Calculated properties

Crystal  Symmetry  Functional  Shear modulus [GPa]  Young's modulus [GPa]
orthorhombic B<sub>2</sub>C<sub>7</sub>Cr<sub>2</sub>V<sub>7</sub>  Cmmm, no. 65  PBE  211  513
KCuTe2  P4/nmm  r²SCAN  12  32
triclinic Li<sub>2</sub>Mg<sub>5</sub>Ni<sub>3</sub>O<sub>10</sub>  P-1, no. 2  r²SCAN  109  266
hexagonal Pt<sub>3</sub>W  P6<sub>3</sub>/mmc, no. 194  PBE  104.7  279
hexagonal GdMgPd  P-62m, no. 189  PBE  20  55
K3PtAuC4  P63mc  r²SCAN  16  41
tetragonal O<sub>4</sub>PbZr  P-42<sub>1</sub>m, no. 113  r²SCAN  51  136
monoclinic B<sub>2</sub>CrO<sub>6</sub>Sr<sub>2</sub>  C2/m, no. 12  r2SCAN+rVV10  49  126
rhombohedral B<sub>2</sub>IrPt<sub>2</sub>  R3m, no. 160  r²SCAN  21.5  63
hexagonal B<sub>4</sub>HfSc  P6/mmm, no. 191  r²SCAN  231  516
tetragonal CoPrSi<sub>3</sub>  I4mm, no. 107  PBE  70  175
cubic MnPd<sub>2</sub>Sn  Fm-3m, no. 225  r²SCAN  35  98